hexagonal La2O3 (P-3m1), Co on La's site, charge -1, spin 3/2, about C3v symmetry, nucleus: La with 7 O at 2.33 to 2.81 Å, 3.3 Å from the atom with the most spin, mean of 3 alike; PBEsol on HSE06 geometries (remark: hardly checked against measurements for such a metal; the isotropic part lacks core polarization); ¹³⁹La isotropic hyperfine coupling constant: -0.17 MHz; ¹³⁹La dipolar hyperfine term A_dip (A∥ = A_iso + 2A_dip): 0.25 MHz